Task: estimate the GGA-PBEsol result for V11Cr (space group Cmmm).
Answer: incompressibility 203 GPa

Task: estimate the GGA-PBEsol result for Y$_{8}$PSe$_{4}$S$_{3}$ (space group R-3m).
Answer: electronic density of states near the Fermi level (within about 0.4 eV) 0.382 states/eV per atom

Task: estimate the r2SCAN+D3(BJ) result for a sheet of TaW2S6 (space group Cm) (2 layers).
Answer: average distance from each atom to its closest neighbor 2.411 Å, geometric thickness (center to center of the outermost atoms) 9.209 Å and mean spacing of neighbouring layers 6.082 Å

Task: estimate the LDA result for TiAlN(100) (space group I-4m2) (8.3 Å thick layer).
Answer: electronic density of states near the Fermi level (within about 0.2 eV) 0.643 states/eV per atom

Q: What does r2SCAN+rVV10 give for Pd-site In in SrPdAgGe$_{2}$ (space group I-4m2) (1 of 5 replaced)?
A: The substitutional energy is 0.48 eV.

Task: estimate the TM result for a neutral Ga vacancy in Sc4RuCu2Ga (space group R-3m) (32-atom cell).
Answer: electronic density of states near the Fermi level (within about 0.4 eV) 0.671 states/eV per atom

Q: What does HSE give for the (110) surface of Hf2TiNi (space group P4/mmm) (6.6 Å film) (remark: doubtful: it includes the strain energy of another functional's geometry)?
A: The surface formation energy is 1.78 J/m^2.

Task: estimate the HSE result for CoPd$_{3}$(110) (space group P4/mmm) (7.6 Å thick layer).
Answer: workfunction 4.79 eV

Q: What does HSE give for a (110) thin film of Ta$_{8}$Zn (thickness of about 14 Å, with substitution of the outermost Ta by Zr)?
A: The electronic density of states near the Fermi level (within about 0.2 eV) is 0.933 states/eV per atom.

Q: What does r²SCAN give for a neutral vacancy on the Eu sublattice in PbFCl-type EuOCl (space group P4/nmm) (supercell size: 24 atoms)?
A: The electronic density of states near the Fermi level (within about 0.4 eV) is 0.888 states/eV per atom, the spin polarisation near the Fermi level is 97.65 %, the total magnetization of the cell is 39 μ_B and the highest spin moment of any atom is 5.911 μ_B.

Q: What does PET-OMat-S (machine-learned potential) give for vanadium-site Ta (site 1 of 3) in V$_{5}$Ni (space group C2/m) (1 of 20 replaced)?
A: The substitutional energy is 0.16 eV.

Q: What does r²SCAN give for Mn-site Bi in InMnF$_{3}$ (space group P-1) (1 of 6 replaced) (remark: not the ground state; doubtful: the run may have ended in a false, metastable or unconverged electronic or spin state)?
A: The calculated highest occupied to lowest unoccupied eigenvalue gap is 0.115 eV.

Task: estimate the HSE result for Cu$_{3}$SbTe$_{4}$(010) (space group Pmn2$_{1}$) (14.6 Å thick layer).
Answer: calculated band-gap energy 0.00 eV

Q: What does r²SCAN give for SnGe$_{4}$Se$_{2}$Te$_{3}$(11-20) (space group R3m) (4.1 Å thick layer)?
A: The ionization potential is 4.93 eV.

Q: What does DD-RSH-CAM give for YAP (YAlO$_{3}$)?
A: The calculated band-gap energy is 9.13 eV.

Q: What does r²SCAN give for CdZn$_{3}$S$_{2}$Te$_{2}$ (space group P-4m2)?
A: The a-axis length is 4.149 Å and the length of lattice vector c is 11.70 Å.

Task: estimate the GGA-PBEsol result for neutral O at an interstitial site in LaZnAl (space group Pnma) (supercell size: 24 atoms).
Answer: electronic density of states near the Fermi level (within about 0.4 eV) 0.537 states/eV per atom

Task: estimate the SCAN0 result for S-site Se (site 2 of 3) in ZrS$_{2}$ (space group C2/m) (doped with 4.17% selenium).
Answer: calculated widest gap in the density of states around E$_{F}$ 2.741 eV and calculated highest occupied to lowest unoccupied eigenvalue gap 2.741 eV
In experiments on undoped ZrS2 (P-3m1), the band gap is 1.7 eV.

Q: What does LDA give for the (010) surface of Pb4SnSe4Te (space group Cm) (8.7 Å film) (remark: doubtful: it includes the strain energy of another functional's geometry)?
A: The surface formation energy is 0.50 J/m^2.

Task: estimate the GGA-PBEsol result for Au-site Ga (next to 10 Au and 2 Sn) in zeta′-Au$_{5}$Sn (doped with 2.5% gallium).
Answer: electronic density of states near the Fermi level (within about 0.4 eV) 0.256 states/eV per atom

Task: estimate the r2SCAN+SOC result for TiSe (space group P-6m2).
Answer: electronic density of states near the Fermi level (within about 0.2 eV) 0.194 states/eV per atom and average electron speed at the Fermi level 2.316 10⁵ m/s

Task: estimate the LDA (VWN) result for V$_{2}$Ru$_{4}$GaSi (space group P4$_{2}$/mmc).
Answer: electronic density of states near the Fermi level (within about 0.4 eV) 0.697 states/eV per atom and highest spin moment of any atom 0.000 μ_B

Q: What does HSE give for the (100) surface of Zr2TiO6 (space group P42/mnm) (7.1 Å film)?
A: The average distance from each atom to its closest neighbor is 1.940 Å, the separation of the film's two opposite outermost atomic planes is 6.896 Å and the shortest interatomic distance is 1.810 Å.

Q: What does r²SCAN give for AgIn$_{8}$(101) (space group I4/mmm) (8.2 Å thick layer)?
A: The average distance from each atom to its closest neighbor is 2.955 Å, the separation of the film's two opposite outermost atomic planes is 6.287 Å and the shortest interatomic distance is 2.924 Å.